First-principles data

## CsAuI₂Br (I4/mmm, no. 139)
r²SCAN+rVV10 results
electron density-of-states effective mass: 1.4 m_0
NC (300 K): 4e+19 per cm³
energy difference between the first and second conduction bands: 2.01 eV
mh*: 0.19 m_0
valence band DOS mass: 0.84 m_0
effective valence band density of states (300 K): 1.9e+19 per cm³